Calculations on Pb3Hf2O7 (I4/mmm) with DFT (PBEsol) yield an electron effective mass of 0.39 electron masses.
Calculations on GaMnLa (P4/nmm) with DFT (PBEsol) (remark: not the ground state) yield a magnetic moment of 0.82 μB per atom.
Calculations on magnesium zirconate (MgZrO<sub>3</sub>) (R-3c) with DFT (PBEsol) yield a formation energy of -3.12 eV per atom.
Calculations on Au<sub>2</sub>Mg<sub>2</sub>Ba (I4/mmm) with DFT (PBEsol) (remark: without LO-TO splitting) yield a highest zone-center phonon of 258 cm⁻¹.